According to r2SCAN+rVV10, a shorted capacitor of wurtzite Ga0.67Sc0.33N (0001) between Mo(110) electrodes (8 cation planes thick, ordered alloy with zigzag chains of the rarer cation, bcc Mo strained to fit the film, single domain, at the interface that the polarization points toward) (remark: not checked against measurements; the electrode is strained by up to 5.2%; an interface reacted; the film reconstructed here) has an areal density of N(film)–Mo(electrode) contacts of 7.0 per nm², a minimum N(film)–Mo(electrode) interatomic distance d_min of 1.98 angstrom, a mean interfacial bond length between film N and electrode Mo of 2.04 angstrom, an areal density of Ga(film)–Mo(electrode) contacts of 17.6 per nm², a minimum Ga(film)–Mo(electrode) interatomic distance d_min of 2.62 angstrom and a mean interfacial bond length between film Ga and electrode Mo of 2.97 angstrom.